Crystal	Symmetry	Case	Method	Net spin on all the C atoms [electrons]	Net spin on all the Cu atoms [electrons]	Net spin on all the Si atoms [electrons]
4H-SiC	P63mc	Cu on Si's site, 4H polytype, charge +1, spin 1, on the hexagonal site of Si, about C1 symmetry	DD-PBE0 on HSE06 geometries	1.44	0.42	0.14